DFT results

Crystal & Case & Method & Remark & ¹⁷O QCC (C_Q) [MHz] \\
\hline
low-density amorphous structure of InGaZnO$_4$ at 5.53 grams per cubic centimetre & O atom (bonded to 2 Ga at 1.77 to 1.78 Å), undefected host, quenched structure no. 7 & LAK on r2SCAN geometries & such values missed their lab check; a learned potential made the glass & 4.65 \\